{"compound": "NiAl5", "space_group": "P-3m1", "method": "r²SCAN", "atomic volume [A^3/atom]": 14.7}
{"compound": "Al2In2AsSb3", "space_group": "No. 8", "method": "HSE", "calculated E_LUMO − E_HOMO [eV]": 0.142}